DFT results

* pristine Ru(0001), reacted SiH(NMe2)3 (split into C6H18N3Si (on Ru) and H (on Ru)), surface coverage 0.99 nm⁻²: r2SCAN on r2SCAN+rVV10 geometries (remark: other products may be lower) electron work function (EWF) with adsorbate 3.45 eV
* clean RuAl(110) slab, intact adsorbed ZnMe2, surface coverage 1.00 nm⁻²: r2SCAN on r2SCAN+rVV10 geometries (remark: at best metastable, as a reacted form is lower) electron work function (EWF) with adsorbate 4.35 eV
* Mo(110), with half a layer of O in threefold hollows (2×1), intact adsorbed GeH4, coverage 0.89 per nm²: r2SCAN on r2SCAN+rVV10 geometries (remark: at best metastable, as a reacted form is lower) electron work function (EWF) with adsorbate 4.57 eV
* pristine Ir(111), intact adsorbed HfCp(NMe2)3, surface coverage 0.98 nm⁻²: r2SCAN on r2SCAN+rVV10 geometries electron work function (EWF) with adsorbate 3.32 eV
* clean NiSi(010) surface (indexed in Pnma with b as the shortest axis), intact adsorbed SiH2(NMe2)2, surface coverage 0.89 nm⁻²: r2SCAN on r2SCAN+rVV10 geometries (remark: the thin slab distorts; the surface is metastable, as it has a lower form) electron work function (EWF) with adsorbate 3.40 eV
* pristine Cu(100), intact adsorbed pyridine, surface coverage 0.99 nm⁻²: r2SCAN on r2SCAN+rVV10 geometries electron work function (EWF) with adsorbate 3.81 eV